Simulation summary

According to r2SCAN+U+rVV10, (NH₄)₂VF₅ (Pnma) has an average net Bader charge per N atom of -1.17 e, an average net Bader charge per H atom of 0.51 e, an average net Bader charge per V atom of 2.11 e and an average net Bader charge per F atom of -0.77 e.